{"formula": "CH3-functionalized α-cristobalite SiO2(101) with 4.9 Si–CH3 sites/nm²", "case": "surface Si atom (bonded to 3 O and C; 1.7 Å below the surface's top heavy atom; one of 4 alike)", "xc": "r2SCAN+rVV10", "minimum Si–O bond length [Å]": 1.62, "distance from Si to its farthest bonded O neighbor [Å]": 1.63, "length of the Si–C bond [Å]": 1.84}